Computed values

α-quartz silica in P3_221, pair made of an interstitial hydrogen atom and a silicon vacancy defect, charge -2, spin 1/2, about C1 symmetry, nucleus: Si with 4 O at 1.58 to 1.64 Å, 3.71 Å from the atom with the most spin by HSE06 hybrid DFT (remark: the isotropic part lacks core polarization) => isotropic hyperfine interaction with the ²⁹Si nucleus -13.6 MHz, ²⁹Si dipolar hyperfine coupling T (A∥ = a_iso + 2T) -1.60 MHz
orthorhombic Zn2Sr in Imma, r2SCAN structure, axes a < c < b by LAK + Boltzmann transport with a constant mean free path (remark: not checked against measurements) => transverse Lorentz-force magnetoresistance Δρ/ρ (mean over three axes, B × MFP = 100 T nm) 2.8 %, transverse Lorentz-force magnetoresistance Δρ/ρ (mean over three axes, B × MFP = 1000 T nm) 66 %, three-axis-averaged longitudinal orbital magnetoresistance at Bλ = 100 T·nm 1.5 %, three-axis-averaged longitudinal orbital magnetoresistance at Bλ = 1000 T·nm 22 %
amorphous InGaZnO4, O atom (neighbours Ga at 1.85 Å (which has 4 O), Ga at 1.92 Å (5 O), Zn at 1.93 Å (4 O)), defect-free, quenched sample 4, 1 eV broadening, energy scale calibrated to ZnO's measured peak by r2SCAN with a full core hole (remark: such values missed their lab check; a learned potential made the glass) => onset energy of the oxygen K-edge NEXAFS spectrum at the 0.25 Mb level 532.66 eV, O K-edge XAS centroid (528–548 eV) 538.81 eV, position of the 1st of 2 absorption peaks at the O K edge 535.1 eV, E_peak (O K-edge XAS, 2nd of 2 peaks) 541.2 eV
otherwise H-covered 4H-SiC(11-20), band of the Si-H stretch of SiH bonded to three C (the lower in wavenumber of 2 such; one mode per cell) at the reacting site before the step SiH4(g) → SiH3* + H* (at two bonded surface atoms (bare Si and bare C)), 1.1 nm² cell by rev-vdW-DF2 (remark: not checked against measurements) => infrared intensity per cell for polarization perpendicular to the surface 26 km/mol